rev-vdW-DF2 predicts that the reaction N2H4* → 2 NH2* on Ru(0001) precovered with 1.9 (EtCp) per nm² (1.59 nm² cell) (remark: this method missed its lab check on clean surfaces' barriers) has a forward barrier E_a,fwd, referenced to the adsorbed reactant of 0.26 eV and a reverse E_a relative to isolated adsorbed products of 2.09 eV.
RPBE//rev-vdW-DF2 predicts that the reaction MoOCl4* → MoOCl3* + Cl* on Mo(321) (remark: it probably has a faster way to split; further bonds break past the saddle) has a forward barrier E_a,fwd, referenced to the adsorbed reactant of 0.05 eV and a transition-state energy relative to the gas-phase reactant of -4.60 eV.